DFT results

| Formula | Symmetry | System | Theory | Remark | Result |
|---|---|---|---|---|---|
| reconstructed clean β-Ga2O3(010) surface after adsorption of 7.3 HCl molecules per nm² | - | reaction HCl(g) → HCl(surface, split or whole), 1.37 nm² surface cell | r2SCAN+rVV10 | not checked against measurements; a rebuilt layer, which a real surface needn't reach | mean reaction energy (from zero up to this coverage) -1.96 eV; mean reaction energy (from 5.1 per nm² up to this coverage) -1.30 eV |
| monoclinic YAl3N4 | Cm, #8 | As_i, ordered phase of the alloy | r2SCAN | this charge state isn't settled | distance from the As atom to its nearest neighbour, N (charge +3) 1.88 Å; distance from the As atom to its nearest neighbour, N (charge +2) 1.95 Å; distance from the As atom to its nearest neighbour, N (charge +1) 1.89 Å; distance from the As atom to its nearest neighbour, N (charge 0) 1.85 Å; distance from the As atom to its nearest neighbour, N (charge -2) 2.00 Å |
| Si0.5Ge0.5(100)-(2×1), with one H on each dimer atom | - | band of the bend of GeH bonded to three Si (2 modes per cell) at the reacting site after the step Si-H* + MoO2Cl2 → Si-MoO2Cl* + HCl, 1.2 nm² cell | rev-vdW-DF2 | not checked against measurements; one random arrangement of the alloy; the product may have lower forms | infrared intensity (per cell, field normal to the surface) 0.2 km/mol |
| subsurface interstitial O under the Al-terminated γ-TiAl(110) surface | - | indices of the four-atom cell, 1.5 O atoms/nm², most stable site up to 2.15 Å deep | rev-vdW-DF2 | - | height of O above the clean surface's top atoms -2.70 Å; distance from O to the nearest Al 1.87 Å; distance from O to the nearest Ti 2.07 Å; Bader charge of O -1.59 e |
| scandium–lutetium neutral-atom pair in isolation | - | μ < 0 if Lu is δ−, lowest-energy electronic solution found | scalar-relativistic r2SCAN | - | dipole moment (0.7 Å apart) -0.07 D; dipole moment (0.8 Å apart) -0.08 D; dipole moment (0.9 Å apart) -0.83 D; dipole moment (1 Å apart) -0.04 D; dipole moment (1.1 Å apart) -0.39 D; dipole moment (1.2 Å apart) -0.45 D |
| substitutional F on the Se site of freestanding single-layer Janus WSSe (2H phase) | - | - | HSE06 | not checked against measurements | formation energy when neutral (from F2 gas and solid Se) -0.37 eV |
| silicon–chlorine neutral-atom pair in isolation | - | different orbitals for different spins, lowest state found | scalar-relativistic r2SCAN | - | net number of unpaired spins (0.125 Å apart) 1; net number of unpaired spins (0.15 Å apart) 1; net number of unpaired spins (0.2 Å apart) 1; net number of unpaired spins (0.25 Å apart) 1; net number of unpaired spins (0.3 Å apart) 1; net number of unpaired spins (0.35 Å apart) 1 |
| an extra Ni atom in amorphous Ni50Zr50 | - | relaxed from the largest voids, mean over sites | RPBE on r2SCAN geometries | the same calculation in r2SCAN missed its lab check; a learned potential made the glass; some hops end in hardly any well; single hops understate the barrier to diffusion | barrier of the easiest single hop 0.67 eV |
| rutile tin dioxide | P4_2/mnm, #136 | Ni_Sn, under the most favourable growth conditions for the dopant, Δμ_Ni = -1.31 eV and Δμ_Sn = -3.41 eV relative to the elemental phases | r2SCAN with HSE06 band edges | not checked against measurements | formation energy with Fermi level at valence band top (charge +2) 1.77 eV; formation energy with Fermi level at valence band top (charge 0) 2.17 eV; formation energy with Fermi level at valence band top (charge -1) 4.18 eV; formation energy with Fermi level at valence band top (charge -2) 6.75 eV; formation energy with Fermi level in mid gap 2.17 eV |
| trigonal SrGa2H2 | P-3m1, #164 | relaxed using the r2SCAN functional | r2SCAN + Boltzmann transport with a constant mean free path | this method missed its lab check; its Fermi surface is small, so slight doping could change this greatly; the mean Hall coefficient's sign depends on the scattering that is assumed; the bands' parts of the mean Hall coefficient nearly cancel, so unequal scattering could change even its sign | ordinary weak-field Hall coefficient at 295 K (negative if electron-like) (field along a) -137 ×10⁻¹⁰ m³/C; ordinary weak-field Hall coefficient at 295 K (negative if electron-like) (field along c) 86.0 ×10⁻¹⁰ m³/C; ordinary weak-field Hall coefficient at 295 K (negative if electron-like) (averaged over directions) -62.4 ×10⁻¹⁰ m³/C |
| O-site N dopant in amorphous InGaZnO (In/Ga/Zn = 2/1/2) | - | charge -1, as a nitride ion, with N bonded to Zn at 1.87 Å, Ga at 1.94 Å, In at 2.12 Å, In at 2.21 Å | r2SCAN | a learned potential made the glass | highest harmonic wavenumber of the defect's atoms, with the host held 703 cm-1; Bader charge of that N -1.55 e |
| diamond cubic Si | Fd-3m | interstitial Ge, charge +1, spin 1/2, about C3v symmetry, nucleus: Si with 4 Si at 2.38 to 2.40 Å and 1 Ge at 2.71 Å, 2.71 Å from the atom with the most spin | HSE06 | this charge is never the stable one; probably depends on the cell's size | net spin on the atom (in its Voronoi cell) 0.023 electrons; net s spin on the atom (in its PAW sphere) 0.013 electrons; net p spin on the atom (in its PAW sphere) -0.001 electrons; net d spin on the atom (in its PAW sphere) 0.003 electrons |
| arsenic–osmium neutral-atom pair in isolation | - | different orbitals for different spins, lowest state found | scalar-relativistic r2SCAN | - | expectation value of S² (1.4 Å apart) 0.76; expectation value of S² (1.5 Å apart) 0.76; expectation value of S² (1.6 Å apart) 0.76; expectation value of S² (1.8 Å apart) 0.77; expectation value of S² (2 Å apart) 0.82 |
| B2 RuGa | - | orientation-averaged, single crystal, diffuse surface scattering (p = 0) | RPBE + a Boltzmann size-effect model | not checked against measurements; its bulk resistivity comes from a calculation that missed its lab check | square-wire resistivity at 295 K (5 nm wide) 25.2 μΩ cm; square-wire resistivity at 295 K (10 nm wide) 18.9 μΩ cm; square-wire resistivity at 295 K (20 nm wide) 15.9 μΩ cm; square-wire resistivity at 295 K (50 nm wide) 14.2 μΩ cm |
| layer of adsorbed NO on silicon-terminated CoSi2 (111) | - | surface cell area 1.12 nm² | rev-vdW-DF2 | not checked against measurements | mean adsorption energy per adsorbate (negative if bound) (0.9 per nm²) -1.74 eV |
| a 5-atom Co cluster on Ru(0001) | - | lowest form found, unreacted with the surface | r2SCAN+rVV10 | this method missed its lab check; the program warned about an electronic state | energy to detach one atom as an isolated adatom 0.66 eV |
| α-cristobalite SiO2(101) surface with 2.4 OSi(CH3)3 and 2.4 OH groups per nm² | - | C atom (in C6H10; bonded to 2 C, and to C of the surface) of reacted 3-hexyne (turned into C7H13 (with CH3 from the slab, on Si)), areal coverage of 0.61 per square nanometer | PBEsol ΔSCF on r2SCAN+rVV10 geometries | not checked against measurements; one of several forms of this termination; other products may be lower | core-level C 1s binding-energy shift (relative to C bonded to 2 C in gaseous hexyne) -0.76 eV |
| gaseous Ti(NH2)3(NMe2)⁺ | - | doublet, cation of: triamido(dimethylamido)titanium | ωB97X-D3(BJ) | - | shortest Ti-N distance (center to ligand) 1.851 Å; longest Ti-N distance (center to ligand) 2.103 Å; smallest N-Ti-N angle 102 degrees; largest N-Ti-N angle 115 degrees |
| gas-phase ligand exchange between SiH2Cl2 and AlCl3 to form SiHCl3 and AlHCl2 | - | - | r2SCAN-D4//ωB97X-D3(BJ) | not checked against measurements | activation enthalpy at 298 K (from separated reactants, singlet path) 57.7 kJ/mol |
| cubic potassium hexaboride | Pm-3m, #221 | relaxed using the r2SCAN functional | PBEsol + Boltzmann transport with a constant mean free path | the same calculation in r2SCAN missed its lab check | apparent carrier density from the size of the mean Hall coefficient at 295 K 1.64 ×10²² cm⁻³; Hall mobility at 295 K per nm of mean free path 2.23 cm²/(V s) |
| cubic ruthenium aluminide | Pm-3m, #221 | free-standing (110) nanofilm (thickness 0.42 nm), [1-10] transport, 2 ML slab, 300 K | r2SCAN | not checked against measurements | ballistic conductance per width (Fermi level shifted by -0.2 eV) 5.71 G₀/nm; ballistic conductance per width (Fermi level shifted by -0.1 eV) 6.27 G₀/nm; ballistic conductance per width (Fermi level shifted by +0.1 eV) 4.93 G₀/nm; ballistic conductance per width (Fermi level shifted by +0.2 eV) 4.46 G₀/nm |
| cubic copper | Fm-3m, #225 | H adatom on the (100) surface, unreconstructed vicinal (9 -1 1) surface, steps along [011], terrace width 11.4 Å, one H per 7.6 Å of step length, H at a step site, bound to 2 step-edge and 2 terrace Cu atoms | PBEsol | not checked against measurements | energy relative to its best terrace site 0.07 eV |
| cubic aluminum arsenide | F-43m, #216 | (111) CTB, rotational twin, periodic images 36 Å apart | r2SCAN | not checked against measurements | calculated band gap without the fault 1.812 eV |
| coherent epitaxial Ni layer on an fcc Co(111) substrate | - | 3-layer film | r2SCAN+rVV10 | - | work function 4.89 eV; shortest distance from the first layer to substrate Co 2.47 Å; Bader charge per atom of the first layer -0.07 e; magnitude of the top layer's Hirshfeld spin moment per atom 0.80 μB; top layer's d-band centre relative to the Fermi level -1.83 eV |
| rhombohedral PZT 50/50 | R3m, #160 | C_Pb, Wyckoff 3a site, 9-fold coordinated by O, mean neighbour distance 2.77 Å | r2SCAN with HSE06 band edges | an unsure finite-size correction; the host's gap is unsure | transition level above valence band (-3/-4) 2.96 eV; transition level below conduction band (-3/-4) 0.92 eV |
| aluminum-doped tetragonal Hf0.5Zr0.5O2 (P42/nmc), 6.25% of cation sites, with O vacancies on 1.56% (compensating) plus 3.12% (uncompensated) of O sites | - | no applied stress, one SQS realization with cell contents Hf15Zr15Al2O61 | LDA | not checked against measurements | shortest edge of the pseudocubic cell 4.992 Å; middle edge of the pseudocubic cell 4.995 Å; longest edge of the pseudocubic cell 5.081 Å |
| the gas-phase dissociative electron attachment e⁻ + SiH3(dmp) → SiH2(dmp) + H⁻ | - | dmp: 3-dimethylaminopropyl | r2SCAN-D4//ωB97X-D3(BJ) | not checked against measurements | thermochemical threshold energy at 0 K 2.93 eV |
| aqueous Si(OH)2-O in the ring Si(OH)2O(SiH2O)4 | - | before any attack on the bond shown by the dash | ωB97M-V/SMD//B3LYP-D4 | - | Si-O Wiberg bond order (bond to the leaving group) 0.71; intrinsic atomic orbital charge on the central Si 1.96 e; intrinsic atomic orbital charge on the leaving O -1.02 e; HOMO energy -10.848 eV; LUMO energy (may be a diffuse state) 0.760 eV |
| *CH3CH(CH3)NC(CH2)NCH(CH3)CH3 → *CH3CH(CH3)NC(CH2)NC(CH3)CH3 + *H on the Ni/Si-terminated NiSi(111) facet | - | - | RPBE//rev-vdW-DF2 | not checked against measurements | reaction energy (each species adsorbed separately) 0.21 eV |
| (111) facet of Y2O3 in the bixbyite structure, hydroxylated to 3.1 bridging OH per nm² | - | Mo atom (in ClMoO2; bonded to 2 O and Cl, and to O of the surface) of the adsorbed product of the step O-H* + MoO2Cl2 → O-MoO2Cl* + HCl, areal coverage of 0.52 per square nanometer | HSE06 ΔSCF on r2SCAN+rVV10 geometries | its lab check passed, but had no case like this; its calibration, in a metal, may not carry over; the product may have lower forms; less sure, as electrons probably drifted into a level that the hole pulls down; functionals disagree widely; less sure for a transition metal in a compound | core-level Mo 3d5/2 binding energy (from the vacuum level of the adsorbate-free surface, calibrated to one measured line) 237.74 eV |
| bare C54-TiSi2(001) slab | - | tetrakis(dimethylamido)hafnium adsorbed on a full inhibitor layer of acetic acid (bound by AcOH → C2H3O2* + H*; 3.2 per nm²), less one molecule per cell,, lateral cell area 1.57 nm², under 10 Pa of gas | transition-state theory on optB88-vdW//r2SCAN+rVV10 | not checked against measurements; the slab has a lower form; with estimated vibrations | log10 of the equilibrium fractional coverage by the intact molecule, ignoring reactions (250 °C) -3.4 |
| C replacing O near the amorphous SiO2/amorphous InGaZnO4 interface (structural model 2) | - | a-InGaZnO4 side of interface 1, d = 4.0 Å | HSE06 | one site in one model; one charge is only metastable; the glass itself may hold the carrier; includes a wider rearrangement of the stack; an unsure charge correction; this method missed its lab check | transition level above valence band of amorphous InGaZnO4 (+4/-2) 2.70 eV |